First-principles data

PBEsol predicts that LiAl$_{2}$S$_{3}$I (Cm) has a formation energy from the elements of -1.1 eV/atom.

PBEsol predicts that Zr$_{3}$SiC (Pm$\bar{3}$m) has a lowest zone-center optical phonon frequency (negative if imaginary) of 67.54 cm^-1.

PET-OMAD-S (machine-learned potential) predicts that NbWGe$_{2}$Si$_{2}$ (P4mm) has a Hill shear modulus of 126.0 GPa, a VRH Young's modulus of 303.9 GPa, a second-order elastic constant C$_{11}$ of 291.2 GPa, a second-order elastic constant C$_{12}$ of 123.4 GPa, a second-order elastic constant C$_{13}$ of 90.12 GPa and a second-order elastic constant C$_{33}$ of 362.1 GPa.

DD-RSH-CAM gives BeCd$_{2}$O$_{3}$ (Imm2) ((001)-plane biaxial strain: -2.4%, cell clamped out of plane) a computed electronic band gap of 3.0 eV.

HSE06 predicts that MgZn4O5 (C2/m) has a computed electronic band gap of 3.2 eV. As measured, Zn0.8Mg0.2O (alloy, wurtzite, P63mc) has an optical gap of 3.75 eV (film, 300 K, nominal composition, Mg fraction 0.1725 by EDX, Tauc plot of absorption).

LAK predicts that Zr2Pt2GaAl (P-6m2) has a N(E) within ~0.2 eV of E$_{F}$ of 0.569 states/eV per atom.

HSE06 predicts that PbGaAlSe$_{4}$ (P4/nbm) has a computed electronic band gap of 1.8 eV.

PET-OMAD-S (machine-learned potential) gives SrAu$_{2}$Ga (C2/m) (in the unit cell of SrCu$_{2}$Ga) a lowest zone-center optical phonon frequency (negative if imaginary) of 82.46 cm^-1.

PBEsol gives ordered CuIn$_{0.5}$Ga$_{0.5}$Te$_{2}$ (I$\bar{4}$) an atomic volume of 29 Å³ per atom.

TPSS gives CsCa$_{4}$As$_{3}$ (P4/mmm) an effective mass of electrons of 0.37 m0.

LDA gives Cu2Al2SeS3 (C2) (+1% uniaxial strain along [010]) an atomic volume of 18 Å³ per atom.

PET-MAD-S 1.6+D3(BJ) (machine-learned potential) predicts that Cs2RbGaF6 (C2/m) has a formation energy from the elements of -3.1 eV/atom.

PET-OMAD-S (machine-learned potential) gives ordered Hg$_{0.8}$Cd$_{0.2}$Se$_{0.2}$Te$_{0.8}$ (R3m) a second-order elastic constant C$_{44}$ of 10.14 GPa, a ν$_{VRH}$ of 0.371, a longitudinal sound velocity v$_{l}$ (polycrystalline) of 2.781 km/s, a speed of sound (shear waves, polycrystal) of 1.261 km/s and a Debye temperature (elastic) of 131.5 K.

DD-RSH-CAM predicts that pyrochlore Y$_{2}$Hf$_{2}$O$_{7}$ (Fd$\bar{3}$m) has a computed electronic band gap of 6.1 eV.

HSE06 predicts that CaMgAu$_{2}$ (C2/m) has an atomic volume of 22 Å³ per atom.

HSE06 gives SnMoS$_{2}$Se$_{2}$ (P$\bar{6}$m2) a computed electronic band gap of 0.5 eV.